1. (100)-oriented Sn2MgSb2 surface (No. 36), 4.7 Å thin film: r2SCAN mean nearest-neighbour distance 2.851 Å, film thickness (nucleus to nucleus) 2.484 Å, shortest interatomic contact 2.773 Å
2. Sr5Ge3 (No. 140): PBEsol (remark: doubtful: it relaxed to a cell whose proportions differ from the given one's by over 8%) N(E) within ~0.4 eV of E_F 0.506 states/eV per atom
3. ScPoBr (No. 59), 2D form, 2L: BEEF-vdW cleavage energy 0.2 J m-2
4. (100)-oriented Zn2Hg2MgTe5 surface (No. 119), 6.7 Å thin film: HSE06 calculated lowest direct band-gap energy E_dir 1.662 eV
5. Al8Zr3Y (No. 156): PBEsol cell length a 5.298 Å, cell parameter along the c axis 8.848 Å
6. YMg4Ca5 (No. 123): PBEsol lowest q = 0 optical phonon frequency ν_opt (minus sign if imaginary) 49.87 cm⁻¹
7. TaVN (P3m1), (11-20) surface, 4.5 Å film: r2SCAN surface energy per unit area 2.9 J m-2
8. GaCu2La2 (No. 127): HSE06 calculated bandgap energy 0.0 eV
9. ZnSnO3 (R-3c): HSE06 enthalpy of formation -1.6 eV/atom
10. LiBaBi (P4/nmm), (100) surface, 7.5 Å film: HSE06 EA 2.1 eV
11. Al7P2As3Sb2 (R3m), neutral P vacancy (site 2 of 2), 56-atom cell: LDA (remark: doubtful) total spin magnetic moment of the cell 0.000 μB, highest spin moment of any atom 0.000 μB
12. (10-10)-oriented SnRhLu surface (No. 189), 13.0 Å thin film: PBEsol calculated bandgap energy 0.0 eV
13. Al5W (No. 182), Fe on the Al site (site 2 of 3), 1-in-40 replacement: HSE06 (remark: doubtful) total spin magnetic moment of the cell 3.636 μB
14. Pb2Si (Fm-3m): WC (remark: doubtful) N(E) within ~0.4 eV of E_F 0.477 states/eV per atom
15. (010)-oriented SiGeO4 surface (No. 65), 9.2 Å thin film: HSE06@PBE calculated bandgap energy 3.9 eV
16. RbKCs2Te6 (No. 8): HSE06 (remark: doubtful) harmonic mean of the directional hole effective masses 1.315 m_0
17. (0001)-oriented rhombohedral DyOF surface, 6.3 Å thin film: PBEsol magnetic moment per atom 1.7 μB/atom
18. (101)-oriented TlCo2Se2 surface (No. 139), 3.6 Å thin film: PBEsol+SOC (remark: doubtful) magnetic moment per atom 0.2 μB/atom
19. (11-20)-oriented SnBa2Te3 surface (No. 164), 9.5 Å thin film: PBEsol EA 2.6 eV
20. Zr2SeS (Pc): PBEsol enthalpy of formation -1.6 eV/atom
21. VTi2HfSe8, P on the Se site (next to 1 Hf and 2 Ti) in a sheet, 1-in-16 replacement: HSE06 (remark: doubtful: this k-mesh is coarse for a metal) work function φ 6.0 eV
22. LaBr3, (0001) thin film, around 11 Å in thickness: HSE06 EA 2.6 eV
23. (110)-oriented AlPtMnTi surface (No. 216), 4.2 Å thin film: LDA (remark: doubtful: it includes the strain energy of another functional's geometry) surface energy per unit area 2.6 J m-2
24. SrAs2S4 (No. 1), neutral S monovacancy (site 3 of 4), supercell of 35 atoms: DD-r2SCANH calculated width of the largest electronic gap close to E_F 2.542 eV, calculated electronic gap between occupied and empty levels 2.542 eV
25. CuInTe2 (R3m), neutral Cu-on-In antisite, 28-atom cell, from the pure elements: rev-vdW-DF2 (remark: doubtful: it includes the strain energy of another functional's geometry) defect formation enthalpy ΔH_f 0.1 eV
26. Li2Cr9Si16 (No. 1), dopants far apart: r2SCAN+rVV10 total spin magnetic moment of the cell 6 μB, highest spin moment of any atom 0.932 μB
27. AuSb (No. 225): HSE06 calculated bandgap energy 0.0 eV
28. ZnAgBa4 (No. 123), Pd on the Ag site, with 11.1% palladium: r2SCAN cell length a 4.146 Å, cell parameter along the c axis 15.18 Å, mean distance between the dopant and its 8 nearest neighbours 3.415 Å, volume change per atom -0.745 %
29. PbCoO6At (No. 149): r2SCAN+rVV10 (remark: doubtful: it includes the strain energy of another functional's geometry) enthalpy of formation -0.9 eV/atom
30. Bi2SrO4 (No. 12), Lu on the Sr site, 1-in-4 replacement: rVV10 energy of substitution -0.7 eV
31. FeSi-type RuSi (P213), Re substituting for Ru, 1 in 16: LDA (remark: doubtful: it includes the strain energy of another functional's geometry) energy of substitution 0.9 eV
32. antifluorite Mg2Ge (No. 225), Ag on the Mg site, 1-in-16 replacement: PBEsol (remark: doubtful: the moment doesn't fit the electron count, so bands are partly filled on this k-mesh) total spin magnetic moment of the cell 0.679 μB, highest spin moment of any atom 0.025 μB